GGA-PBEsol run on Cu5Al2 [R-3m] finished: bulk elastic modulus = 138 GPa
DFT-LDA run on 6R-TaS2 [R3m], Nb substituting for Ta (site 2 of 2), 25% Nb finished: near-Fermi-level density of states (DOS, window half-width ≈ 0.4 eV) = 0.507 states/eV per atom
r²SCAN run on HoOH [F-43m] finished: bulk elastic modulus = 136 GPa
HSE run on tetragonal SSbU [P4/nmm, no. 129], Pu_U center, 1-in-8 replacement finished: total magnetic moment per cell = 25.71 Bohr magnetons, largest local spin magnetic moment μ_spin = 4.735 Bohr magnetons
HSE run on hexagonal AgCuO2 [P6_3/mmc, no. 194], Cd_Cu center, 1-in-8 replacement finished: near-Fermi-level density of states (DOS, window half-width ≈ 0.4 eV) = 0.065 states/eV per atom, spin polarization near E_F = -61.30 %, total magnetic moment per cell = 15 Bohr magnetons, largest local spin magnetic moment μ_spin = 1.057 Bohr magnetons
TASK run on RbTlI2 [R3m] finished: m_e* = 0.54 m₀
DFT-LDA run on monoclinic Al2As3In(010) slab [Cc, no. 9], slab thickness = 6.2 Å finished: calculated energy band gap = 0.5 eV
r2SCAN+D3(BJ) run on triclinic Au3Br2ClTe6 [P1, no. 1] finished: G_H = 10.94 GPa, Hill Young's modulus E_H = 29.84 GPa, maximum zone-centre phonon frequency ω_max of the modelled cell = 174.9 cm^-1, enthalpy of mixing ΔH_mix from the Cm end members AuTe2Cl and AuTe2Br = 1.664 meV atom⁻¹, Poisson's ratio ν_H in the Hill approximation = 0.363, longitudinal sound velocity v_l (polycrystalline) = 2.638 km/s
vdW-DF-C09 run on monoclinic ClF2GeRb(010) slab [P2_1/m, no. 11], slab thickness = 9.0 Å finished: ionization potential = 5.7 eV
rVV10 run on triclinic Pt2S3Se5Te2 [P1, no. 1] finished: mean separation ⟨d⟩ between sulfur and its 2 closest neighbors = 2.506 Å
vdW-DF-cx run on rhombohedral AgS6V3(11-20) slab [R-3, no. 148], slab thickness = 8.2 Å (remark: doubtful: it includes the strain energy of another functional's geometry) finished: specific surface energy = 0.5 J/m^2
r²SCAN run on Cs2GeBr6 [Fm-3m], (110) surface, 15.1 Å film finished: specific surface energy = 0.1 J/m^2
PET-MAD-S 1.6 (machine-learned potential) run on Ca6NiSb2 [P-62m], As substituting for Sb, 1 in 12 finished: substitutional energy = -0.1 eV
HSE run on tetragonal Ac2O4Zn [I4/mmm, no. 139] finished: lattice constant a = 5.601 Å, b-axis length = 5.600 Å, c-axis lattice parameter = 13.23 Å, calculated density = 9.338 g/cm3, mean distance to the closest neighbouring atom = 2.223 Å, mean separation ⟨d⟩ between zinc and its 4 closest neighbors = 1.980 Å
r²SCAN run on tetragonal Ag3Ti2(100) slab [P4/nmm, no. 129], slab thickness = 8.3 Å finished: near-Fermi-level density of states (DOS, window half-width ≈ 0.2 eV) = 0.696 states/eV per atom, spin polarization near E_F = 10.84 %, largest local spin magnetic moment μ_spin = 1.622 Bohr magnetons
r2SCAN+SOC run on monoclinic Al5As5InSb [Pm, no. 6], Sb_i^{0} center, pure-element reservoirs, 24-atom supercell (remark: doubtful: it includes the strain energy of another functional's geometry) finished: formation energy = 3.8 eV
GGA-PBEsol run on orthorhombic Bi2CaSn2 [Cmcm, no. 63], v_Sn^{0} center (site 1 of 2), supercell size: 30 atoms finished: near-Fermi-level density of states (DOS, window half-width ≈ 0.4 eV) = 0.511 states/eV per atom
HSE run on trigonal CHfMoN [P31m, no. 157], W_Mo center (3-fold site), 1-in-9 replacement finished: substitutional energy = 0.1 eV
GGA-PBEsol run on rhombohedral BaRh2Zn [R3m, no. 160] finished: near-Fermi-level density of states (DOS, window half-width ≈ 0.4 eV) = 0.841 states/eV per atom
r²SCAN run on monoclinic Al5Ga3N4P4 [Pm, no. 6], v_Ga^{0} center (next to 3 N), supercell size: 32 atoms finished: max. displacement of host atoms = 0.658 Å
PBEsol+DMFT run on Nb8As3P5 [Pmm2] finished: largest paramagnetic-state d-shell local moment at long times = 0.054 Bohr magnetons, largest instantaneous d-electron local moment = 1.728 Bohr magnetons
r²SCAN run on tetragonal GeMo2Si3 [P4mm, no. 99] finished: E_f = -0.4 eV atom⁻¹
r²SCAN run on trigonal AgIr2Mg6(11-20) slab [P-3m1, no. 164], slab thickness = 4.5 Å finished: electron work function = 3.4 eV
HISS+SOC run on CsHSe, (100) thin film, thickness t ≈ 10 Å (ordered-cell indices), Na substitution at the outermost Cs sites finished: ionization potential = 5.9 eV